{"compound": "La4Si3", "space_group": "I-43d", "system": "(100) surface", "method": "DFT-PBEsol", "surface energy [J/m2]": 0.96}
{"compound": "monoclinic BeGeAsP", "space_group": "No. 9", "system": "(31-1) facet", "method": "r2SCAN+rVV10", "surface energy [J/m2]": 1.23}
{"compound": "tetragonal SrAu4Cd2", "space_group": "No. 139", "system": "(001) facet", "method": "DFT (r2SCAN)", "surface energy [J/m2]": 0.85}
{"compound": "SbTe2F6", "space_group": "P-1", "system": "(10-1) surface", "method": "r2SCAN+rVV10", "surface energy [J/m2]": 0.16}
{"compound": "tetragonal ordered Ba0.5Sr0.5TiO3", "space_group": "No. 107", "system": "(103) facet", "method": "DFT (r2SCAN)", "surface energy [J/m2]": 1.18}
{"compound": "CuZnAuSnSe4", "space_group": "I-4", "system": "(101) surface", "method": "r2SCAN+rVV10", "remark": "perhaps lowered by a distortion", "surface energy [J/m2]": 0.42}
{"compound": "L12 GdAl3", "system": "(111) facet", "method": "DFT (r2SCAN)", "surface energy [J/m2]": 1.31}
{"compound": "monoclinic Mn5Al", "space_group": "No. 10", "system": "(110) facet", "method": "DFT (r2SCAN)", "surface energy [J/m2]": 1.75}
{"compound": "Ag4SiO4", "space_group": "P42/n", "system": "(101) surface", "method": "DFT (r2SCAN)", "surface energy [J/m2]": 0.62}
{"compound": "orthorhombic Sc3InS", "space_group": "No. 62", "system": "(100) facet", "method": "r2SCAN+rVV10", "surface energy [J/m2]": 1.36}
{"compound": "monoclinic SbS", "space_group": "No. 14", "system": "(021) facet", "method": "r2SCAN+rVV10", "surface energy [J/m2]": 0.19}
{"compound": "monoclinic Ho3Cu7Si4", "space_group": "No. 12", "system": "(201) facet", "method": "DFT (r2SCAN)", "surface energy [J/m2]": 1.59}
{"compound": "brannerite-type ZnV2O6", "space_group": "C2/m", "system": "(201) surface", "method": "r2SCAN+rVV10", "surface energy [J/m2]": 0.70}
{"compound": "rhombohedral La2Ni3Ir", "space_group": "No. 166", "system": "(11-23) facet, no spin", "method": "DFT (r2SCAN)", "surface energy [J/m2]": 1.23}
{"compound": "orthorhombic ordered Ga0.75Al0.25N", "space_group": "No. 31", "system": "(010) facet", "method": "DFT (r2SCAN)", "surface energy [J/m2]": 1.89}
{"compound": "monoclinic BiTeSe4", "space_group": "No. 10", "system": "(20-1) facet", "method": "r2SCAN+D3", "surface energy [J/m2]": 0.24}